Simulation summary

- CsGaF4 (P4/mmm): r2SCAN meta-GGA effective mass of electrons 0.53 m₀